{"formula": "BaSrTiSeS3", "sg": "P21", "xc": "HSE06", "remark": "doubtful: the cell and its end members may not have kept one structure", "mixing energy relative to BaSrTiS4 and BaSrTiSe4 in the P21/m structure [meV atom⁻¹]": 7.991}